First-principles data

Crystal, Symmetry, Functional, Electron-phonon coupling λ
cubic GaLa3, "Pm-3m, #221", linear response in PBEsol, 1.97
tetragonal Nb3Si2, "P4/mbm, #127", linear response in PBEsol, 0.67
Ti2O3F, P4/mmm, linear response in PBEsol, 0.32
rhombohedral LaSb2Th, "R-3m, #166", linear response in PBEsol, 0.22
hexagonal Al2Si4Y3, "P-6m2, #187", linear response in r2SCAN, 0.64
rhombohedral PtTe, "R-3m, #166", linear response in PBEsol, 0.46
orthorhombic Ac3LaNi2Pd2, "Pmm2, #25", linear response in PBEsol, 0.48
rhombohedral I2Pd2Sb, "R3m, #160", linear response in PBEsol, 0.38